First-principles data

Compound  System  Method  Remark  Energy relative to the bulk rutile (P42/mnm) phase [meV per cation]  Energy of the crystal that it was cut from relative to the bulk rutile (P42/mnm) phase [meV per cation]
brookite TiO2(001) (Pbca, free-standing slab, 7 cation layers)  indexed on a 9.2 × 5.4 × 5.1 Å cell, bare  LDA on r²SCAN+rVV10 geometries  not checked against measurements; these methods wrongly put other TiO2 phases below rutile  264.4  -31.7